Calculated properties

Compound, Case, Theory, Remark, "Trap energy E_T − E_V for the +1/0 transition, with E_V of 4H-SiC [eV]"
a regular C-C bond near the interface of SiO2 on the polar faces of 4H-SiC (model 4), "1.1 Å into the 4H-SiC from interface 1, the Si face, (0001), of 4H-SiC against SiO2, at a site bonded to 1 C + 3 Si", HISS, one site in one model; one charge is only metastable; the defect moves or rebonds away from this site; the same calculation in HSE06 missed its lab check, -0.63